Simulation summary

DFT-r2SCAN predicts that Bi_Te (3-fold site) in AgTe3I (Pmna, #53) (1 of 24 replaced) has a lattice constant a of 16.57 Å, a lattice constant b of 4.893 Å, a lattice constant c of 8.939 Å, a mean distance from the doped site to its 3 nearest neighbours of 2.900 Å and a change in volume per atom of -0.290 %.

DFT-r2SCAN gives Ge_Mg in AlB2-type magnesium diboride (1 of 8 replaced) a lattice constant a of 3.066 Å, a lattice constant c of 3.513 Å, a mean distance from the doped site to its 12 nearest neighbours of 2.503 Å and a change in volume per atom of -0.115 %.

DFT-HSE06 gives Se_O (next to 1 Ga and 2 Ta) in wolframite-type gallium tantalate (P2/c, #13) (1 of 16 replaced) a lattice constant a of 4.729 Å, a lattice constant b of 5.703 Å, a lattice constant c of 5.033 Å, a mean distance from the doped site to its 3 nearest neighbours of 2.397 Å and a change in volume per atom of 6.553 %.

DFT-r2SCAN gives I_S (site 1 of 2) in Sn4AsSeS2 (P2/m, #10) (1 of 8 replaced) (remark: doubtful: the cells may differ in a second way, such as a distortion that only some of them made, so their differences needn't come from the stated change) a lattice constant a of 7.354 Å, a lattice constant b of 4.157 Å, a lattice constant c of 7.280 Å and a change in volume per atom of 5.785 %.

DFT-r2SCAN predicts that Ge_C in ZnTa4C2P (P-6m2, #187) (1 of 8 replaced) has a lattice constant a of 3.274 Å, a lattice constant c of 12.42 Å, a mean distance from the doped site to its 6 nearest neighbours of 2.425 Å and a change in volume per atom of 3.569 %.

DFT-r2SCAN predicts that Mn2FeGaC (P2/m) has a lattice constant a of 3.735 Å, a lattice constant b of 4.011 Å and a lattice constant c of 4.011 Å.

Experimentally, LiO (hexagonal, P63/mmc) has a density of 2.31 g/cm³ (298 K). DFT-r2SCAN predicts that lithium peroxide (LiO) (C2/m, #12) has a lattice constant a of 5.617 Å, a lattice constant b of 3.475 Å, a lattice constant c of 3.874 Å, a density of 2.180 g/cm³, a mean distance to the nearest neighbour of 1.733 Å and a mean distance from Li to its 5 nearest neighbours of 1.977 Å.

DFT-PBEsol predicts that a (010) film of Ru3Ga2Al (about 13 Å thick ({110} on the underlying cubic axes)) has a lattice constant a of 2.990 Å, a lattice constant b of 4.215 Å, a mean distance to the nearest neighbour of 2.562 Å and a height between the outermost atoms of 10.66 Å.